DFT results

TiMnGa₂ (Pmmm) by MACE-MPA-0 (machine-learned potential) → compression modulus 114 GPa
LaSi2NbO8 (I-4m2), (100) surface, 3.4 Å film by r²SCAN → ionization potential 7.0 eV
(010)-oriented ZrTiN surface (Cmmm), 15.4 Å thick film by GGA-PBE → nearest-neighbor distance averaged over all atoms 2.149 angstrom, slab thickness d between the centres of the outermost atoms 14.39 angstrom, min. internuclear distance 2.097 angstrom
(101̄0)-oriented wurtzite MgO surface (P6₃mc), 5.7 Å thick film by r²SCAN → nearest-neighbor distance averaged over all atoms 1.891 angstrom, slab thickness d between the centres of the outermost atoms 3.655 angstrom, min. internuclear distance 1.879 angstrom
TiSi₅C₆ (P3m1), B(C) (site 1 of 6), 5.56% B-doped by HSE → theoretical widest DOS gap near the Fermi level EF 0.527 eV, theoretical HOMO-LUMO energy gap ΔEHL 0.000 eV, net spin magnetic moment per cell 0.997 μB, largest local magnetic moment (spin contribution) 0.265 μB
Li2TaNbO6 (R3) by mBJ → theoretical widest DOS gap near the Fermi level EF 4.354 eV, theoretical HOMO-LUMO energy gap ΔEHL 4.354 eV
Sn3Si3N8 (Pm), B substituting for Si (site 1 of 3), 1 in 6 by HSEsol → theoretical widest DOS gap near the Fermi level EF 1.916 eV, theoretical HOMO-LUMO energy gap ΔEHL 0.076 eV, net spin magnetic moment per cell 0.998 μB, largest local magnetic moment (spin contribution) 0.423 μB
Ta₂WNb₂MoC₃N₃ (Cm) by PET-OMat-S (machine-learned potential) → volume per atom 11 Å3/atom
HfTaZr₆Si₈ (Pm) by LDA → average bond length from Hf to its 7 closest atoms 2.714 angstrom, average bond length from Ta to its 7 closest atoms 2.690 angstrom
CrF₃ (R3̄c) by PW91 → theoretical widest DOS gap near the Fermi level EF 1.282 eV, theoretical HOMO-LUMO energy gap ΔEHL 1.282 eV
ordered InTe₀.₅Se₀.₅ (Pmn2₁), two-dimensional structure, 1L by r2SCAN+D3(BJ) → CBM effective mass 0.20 m_0
(112̄0)-oriented ordered Ga₀.₅Al₀.₅As surface (P3m1), 8.0 Å thick film by HSE06@PBE → ionization potential 5.7 eV